Simulation summary

DFT-r2SCAN gives an O atom (bonded to 1 Ga and 3 Zn; 2.33 Å from the defect) at an O vacancy (charge 0; the missing O was bonded to 2 Ga and 3 Zn; nearest metals Zn at 1.7 Å, Ga at 1.7 Å, Ga at 2.3 Å, Zn at 2.4 Å and Zn at 2.5 Å) in amorphous InGaZnO4 of low density (5.53 g/cm³) (remark: such values missed their lab check; a learned potential made the glass) a ¹⁷O QCC (C_Q) of -1.99 MHz and an EFG tensor asymmetry of 0.51.